First-principles data

Ru in P63/mmc, Al-H pair (Al on Ru's site and interstitial H), 96-site supercell by RPBE on rescaled r2SCAN geometries (remark: not checked against measurements; only an order of magnitude, with no vibrational entropy) => base-10 logarithm of the mass-action constant for pair formation at 100 °C (dilute solution, concentrations per host atom) 1.7, base-10 logarithm of the mass-action constant for pair formation at 400 °C (dilute solution, concentrations per host atom) 1.4